Computed values

Q: What does rev-vdW-DF2 give for CH3CH(CH3)NH on η2-CuAl(001), Al/Cu termination, axes chosen so that b < c < a?
A: The shortest N–Al bond length between adsorbate and surface is 2.05 angstrom, the C–C bond distance in the adsorbate is 1.53 angstrom and the carbon–nitrogen bond length in the adsorbate is 1.49 angstrom.

Task: estimate the r2SCAN result for MgZnO2 in space group Pmc2₁ with 3.12% Ce substitution on the Mg sublattice, 6.6×10²⁰ cm⁻³ (ordered alloy, periodic array of neutral dopants, at the undoped r2SCAN lattice) (remark: not checked against measurements).
Answer: spin–orbit coupling (SOC) contribution to the Fermi level position above the conduction band bottom for rigid-band filling of the pure host to the same electron density 0.000 eV

Q: What does harmonic transition-state theory on rev-vdW-DF2 give for RuCl2(CO)3* dissociation to RuCl(CO)3* + Cl* on C2H5/Ru(0001) with 3.9 C2H5 species/nm² (1.02 nm² cell) (remark: this method missed its lab check on clean surfaces' barriers; the saddle has no imaginary mode on a rigid slab; the layer rearranges into a higher form than its reference, and a lower one may exist; may be too fast, as any rise to the separated fragments isn't counted)?
A: The 200 °C forward rate constant, log10(k/s⁻¹) is 8.8, the 300 °C forward rate constant, log10(k/s⁻¹) is 9.4, the 400 °C forward rate constant, log10(k/s⁻¹) is 9.8 and the log10 γ (reaction probability per gas-phase collision with the surface, no blocking by the layer, 300 °C) is 0.0.

Task: estimate the ωB97M-V/SMD//B3LYP-D4 result for aqueous HF/H3O⁺ etching of the Si-N bond of SiF2-NH within the SiF2NH(SiH2NH)3 ring (cluster representing silicon nitride) (3 further explicit waters, etchant at 1 mol/L, its parts already together, associative path) (remark: this method missed its lab check; the change with temperature is unreliable; another path, with a much lower barrier, may be taken instead; ωB97M-V's Si-N barriers are far below those from measured etch rates).
Answer: Gibbs free energy barrier at 80 °C (largest rise from the reactants or any preceding minimum) 44.4 kJ/mol and log10 of the per-bond transition state theory rate in s⁻¹ at 80 °C with 1 M preformed etchant complex 6.3

Task: estimate the HSE06-D3(BJ)//r2SCAN+rVV10 result for the reaction Sc(OiPr)* + 2 F* → Sc vacancy + ScF2(OiPr)(g) at a top Sc atom (originally bonded to 5 F) on ScF3(100) at its fivefold site (1.62 nm² cell) (remark: not checked against measurements; includes a rearrangement of the surface; the vacancy's form may be peculiar to r2SCAN+rVV10).
Answer: ΔE_des of the etch product 6.01 eV

Task: estimate the transition-state theory on rev-vdW-DF2//r2SCAN+rVV10 result for the etch step NF3(g) → 2 F (each on 1 Hf) + NF (on 1 O), with the surface's Hf-O parted (NF3 breaking its N-F bond) on uncovered amorphous HfO2 surface (1.19 nm² cell) (remark: not checked against measurements; one patch of a glass that a learned potential made).
Answer: log10 r (r in s⁻¹ per free site) from the gas phase at 1 Torr, 600 °C 3.9

Task: estimate the optB86b-vdW on r2SCAN geometries result for Cr migration by the vacancy mechanism in Pd2Si (space group P-62m) (on Pd's site, paired with a vacancy of Pd, rich limits set by the pure elements or spontaneous vacancies, ignoring other compounds) (remark: the same calculation in r2SCAN missed its lab check; diffusion in real samples may be far faster).
Answer: activation energy for diffusion including vacancy formation in the palladium-rich limit 2.75 eV and activation energy for diffusion including vacancy formation in the silicon-rich limit 1.74 eV

Task: estimate the rev-vdW-DF2 result for a 6-atom Fe cluster on monolayer WS2 (lowest form found, unreacted with the surface) (remark: the same calculation in r2SCAN+rVV10 missed its lab check; rests on an intact structure that is metastable against reacting with the surface; a cluster changed between flat and heaped in this method; the flat form isn't level).
Answer: energy required to break up into separate 4- and 2-atom clusters on the surface 2.80 eV and energy required to break up into separate 3- and 3-atom clusters on the surface 3.36 eV